crystal; symmetry; case; functional; E_form [eV per atom]; experimental value
NaPO3; P2_12_12_1, #19; -; hybrid DFT (HSE06); -2.29; Na4P4O12 (phase not stated): formation enthalpy = -1169.4 kcal/mol, or -2.5355 eV/atom (298 K, solution calorimetry)
C2H2NCl2; C2/m, #12; -; r²SCAN+D4; -0.06; -
NiSeO4; Cmcm, #63; -; r²SCAN+U; -0.99; -
Cs5Co2O6(O2); C2/m, #12; -; r²SCAN+U; -1.28; -
Sc2Ti2PtB5; Cmcm, #63; -; DFT (r2SCAN); -1.02; -
BaLa2TiS5; I4/mcm; -; DFT (PBE); -1.95; -
Y2Fe9S8; C2/m; -; DFT (r2SCAN); -0.71; -
Ca2MgF6; Immm, #71; -; r²SCAN+rVV10; -4.08; -
NaMnTiBr6; P312; -; r²SCAN+U+rVV10; -1.44; -
Rb2MnSb4O12; C2/m; -; DFT (r2SCAN); -1.69; -
Ba3CdN; P6_3/mmc, #194; -; DFT (r2SCAN); -0.50; -
LiSc2Sn2; P4/mbm, #127; -; DFT (PBE); -0.51; -
matlockite-type SrBrF; -; -; r²SCAN+rVV10; -3.43; -
Ba2MnSiO6; P2_1, #4; -; r²SCAN+U; -2.89; -
Y2MgN; P6_3/mmc, #194; -; DFT (r2SCAN); -0.92; -
Ta2Fe; I4/mcm, #140; nonmagnetic calculation; DFT (r2SCAN); 0.04; -